Computed values

Crystal	System	Theory	Remark	Al 2p3/2 binding energy (referenced to the vacuum level of the adsorbate-free surface, calibrated to one measured line) [eV]
amorphous Al<sub>2</sub>O<sub>3</sub> bearing 7.2 fluorine atoms per square nanometer	surface Al atom (bonded to F and 4 O, and to N of the adsorbate; 1.7 Å below the adsorbate-free surface's top heavy atom) beside intact adsorbed HNMe2, 0.90 nm⁻² coverage	r2SCAN ΔSCF on r2SCAN+rVV10 geometries	its lab check passed, but had no case like this; one small patch, and a learned potential made the glass; the surface is metastable, as it has a lower form; its calibration, in a metal, may not carry over	81.59